Ca2HfPt7P3 (I-4m2), neutral P-on-Pt antisite (site 1 of 4), 26-atom cell / GGA-PBEsol / electronic DOS in a window of about ±0.4 eV centered on the Fermi energy: 0.423 states/eV per atom